DFT results

| Crystal | Case | Method | Remark | Result |
|---|---|---|---|---|
| amorphous InGaZnO4 with a low mass density of 5.24 g cm⁻³ | O atom (neighbours Ga at 1.87 Å (which has 4 O), Zn at 1.88 Å (4 O), In at 2.07 Å (3 O); 3.45 Å from the defect) at an O vacancy holding one H (charge 0; as H on metal; the missing O was bonded to 2 Ga and 2 Zn; nearest metals Ga at 1.7 Å, Zn at 2.5 Å, Ga at 2.9 Å, In at 3.3 Å and Zn at 3.5 Å) | LAK on r2SCAN geometries | not checked against measurements; a learned potential made the glass; this form is never the stable one in HSE06 | isotropic ¹⁷O hyperfine coupling -50.2 MHz; principal ¹⁷O hyperfine value (smallest in size) -41.0 MHz; principal ¹⁷O hyperfine value (middle in size) -41.2 MHz; principal ¹⁷O hyperfine value (largest in size) -68.6 MHz |
| two-atom system of uncharged C and Rb in free space | lowest electronic state found, relative to the separate atoms | scalar-relativistic Hartree-Fock | not checked against measurements | interaction energy (0.4 Å apart) 939.0 eV; interaction energy (0.45 Å apart) 681.5 eV; interaction energy (0.5 Å apart) 507.8 eV; interaction energy (0.6 Å apart) 302.0 eV; interaction energy (0.7 Å apart) 190.1 eV; interaction energy (0.8 Å apart) 120.3 eV |